Simulation summary

With transition-state theory on HSE06-D3(BJ)//r²SCAN+rVV10, we obtain for the reaction O-H* + Hf(NMe2)4 → O-Hf(NMe2)3* + HNMe2 (Hf(NMe2)4 = tetrakis(dimethylamido)hafnium) at a full inhibitor layer of 1,2,4-triazole (bound by triazole + OH* → C2H2N3* + H2O; 3.4 per nm²), less one molecule per cell, on non-crystalline SiO<sub>2</sub> with 4.1 surface OH groups per square nanometer (1.45 nm² periodic slab, gas held at 10 Pa) (remark: not checked against measurements; from a constrained structure, not a true saddle; one patch of a glass that a learned potential made; the slab has a lower form; with estimated vibrations) a log10 of the reverse rate constant in s⁻¹ (250 °C) of 11.2 and a log10 of the reaction probability per collision (250 °C) of 0.0. With PBEsol ΔSCF on r²SCAN geometries, we obtain for a complex of substitutional Sn and substitutional C (Sn<sub>Si</sub>–C<sub>Si</sub>) in Si (charge 0, atom: Sn with 1 C at 2.28 Å and 3 Si at 2.57 Å, part of the defect) (remark: such values missed their lab check, which had only other elements; one k-point can split like atoms by about 0.3 eV) a core-level Sn 3d binding-energy shift (relative to Sn on Si's site at charge 0) of 0.37 eV. Calculations on an O atom (bonded to 2 In and 2 Zn; to 2 In and 1 Zn without the defect; 3.28 Å from the defect) at an O vacancy holding two H (charge +2; as one H on metal and a hydroxyl; the missing O was bonded to 2 In and 2 Zn; nearest metals Zn at 1.9 Å, Zn at 2.0 Å, In at 2.3 Å, In at 2.7 Å and Ga at 3.5 Å) in low-density amorphous InGaZnO<sub>4</sub> (5.24 g/cm³) with r²SCAN (remark: such values missed their lab check; a learned potential made the glass) yield a quadrupole coupling C_Q of ¹⁷O of -1.94 MHz and a field-gradient asymmetry η of 0.70. Calculations on the 180° domain wall on (010) in polar orthorhombic (Pca21) HfO2 (with the tetragonal pattern kept and the polar layers shifted by half a cell, strained across the polar axis by 0% along a and +3% along b) with r²SCAN+rVV10 (remark: not checked against measurements) yield a calculated band gap (of a single domain, on the supercell's k-mesh) of 4.90 eV, a calculated band gap (with the walls, on the supercell's k-mesh) of 4.87 eV, a valence band edge relative to a single domain's of 0.04 eV and a conduction band edge relative to a single domain's of 0.01 eV. With harmonic transition-state theory on r²SCAN+rVV10//rev-vdW-DF2, we obtain for the reaction Ru(PhEt)* + O* → Ru(cyclo[C(CHCH3)CHCHCHCHCH])* + OH* on Ru(10-11) (PhEt: ethylbenzene) (remark: the same calculation in rev-vdW-DF2 missed its lab check on barriers; the barrier may be too low, as DFT didn't follow the whole path) a log10 of the forward rate constant in s⁻¹ (200 °C, per site at unit coverages) of 0.4, a log10 of the forward rate constant in s⁻¹ (300 °C, per site at unit coverages) of 2.6, a log10 of the forward rate constant in s⁻¹ (400 °C, per site at unit coverages) of 4.2 and a log10 of the backward rate constant in s⁻¹ (300 °C, per site at unit coverages) of -1.1. Calculations on gaseous Hf(SiH3)Cl3⁻ (doublet, anion of: trichloro(silyl)hafnium) with ωB97X-D3(BJ) yield a lowest Hirshfeld spin population on one Cl atom of 0.03 and a highest Hirshfeld spin population on one Cl atom of 0.04. Calculations on Hf<sub>0.5</sub>Zr<sub>0.5</sub>O<sub>2</sub>:Mg (Pca2₁, 3.12% cation-site substitution, 1.56% of O sites vacant for charge balance) (in-plane cell vectors of the polar phase's (111) plane scaled by -3% biaxial strain, own orientation of lowest energy, one special quasi-random Zr<sub>16</sub>Hf<sub>15</sub>MgO<sub>63</sub> cell) with r²SCAN+rVV10 yield a mean Bader charge of Mg of 1.76 e, a mean Bader charge of Hf of 2.72 e, a mean Bader charge of Zr of 2.68 e and a mean Bader charge of O of -1.36 e. Calculations on (Al, Ta) co-doped monoclinic ZrO<sub>2</sub> (P21/c) with 12.5% Al and 12.5% Ta on the cation sites (fully relaxed, single Zr<sub>24</sub>Al<sub>4</sub>Ta<sub>4</sub>O<sub>64</sub> SQS) with LDA (remark: not checked against measurements) yield a mean optical permittivity of 5.23. With r²SCAN + Boltzmann transport with a constant mean free path, we obtain for α-Ti (at the r2SCAN equilibrium geometry) (remark: this method missed its lab check; the lattice has imaginary phonons at 295 K in one or more functionals; the bands' parts of the mean Hall coefficient nearly cancel, so unequal scattering could change even its sign) an apparent carrier density from the size of the mean Hall coefficient at 295 K of 5.61 ×10²² cm⁻³ and a Hall mobility at 295 K per nm of mean free path of 0.933 cm²/(V s). Calculations on Cl on As's site in cubic BAs (F-43m) (with the pure elements as reservoirs) with r²SCAN with HSE06 band edges (remark: a lower state may be missing; not checked against measurements) yield a formation energy with Fermi level in mid gap of 4.11 eV and a most stable charge with Fermi level in mid gap of 0.00 e. With transition-state theory on r²SCAN+rVV10, we obtain for the reaction N-H* + Hf(NMe2)4 → N-Hf(NMe2)3* + HNMe2 (Hf(NMe2)4 = tetrakis(dimethylamido)hafnium) on amorphous Si2N2O with 1.7 NH2, 3.4 OH and 3.4 NH per nm² (1.18 nm² cell, gas at 10 Pa) (remark: this method missed its lab check on sticking probabilities; crowded by its periodic images; its edge-sharing tetrahedra may be unusually reactive; one patch of a glass that a learned potential made; the adsorbed molecule has a nearly broken bond; the saddle may be that of another motion; the slab has a lower form; with estimated vibrations) a log10 of the prefactor of the reaction from the adsorbed state in s⁻¹ (250 °C) of 11.3 and a log10 of the rate constant of the reaction from the adsorbed state in s⁻¹ (250 °C) of 6.4. Calculations on the reaction O-H* + Hf(NMe2)4 → O-Hf(NMe2)3* + HNMe2 (Hf(NMe2)4 = tetrakis(dimethylamido)hafnium) at a full inhibitor layer of bis(dimethylamino)dimethylsilane (bound by SiMe2(NMe2)2 + H* → SiC4H12N* + C2H7N; 1.8 per nm²) on non-crystalline Al<sub>2</sub>O<sub>3</sub> with 7.2 surface OH groups per square nanometer (1.11 nm² periodic slab, gas held at 10 Pa) with transition-state theory on HSE06-D3(BJ)//r²SCAN+rVV10 (remark: not checked against measurements; one patch of a glass that a learned potential made; the slab has a lower form; the top may be a constrained point on the way into the layer; with estimated vibrations) yield a Arrhenius activation energy of the reaction from the adsorbed state (250 °C) of 0.37 eV, a log10 of the rate constant of the reaction from the adsorbed state in s⁻¹ (250 °C) of 4.6, a log10 of the reverse rate constant in s⁻¹ (250 °C) of 5.5 and a log10 of the reaction probability per collision (250 °C) of -9.0.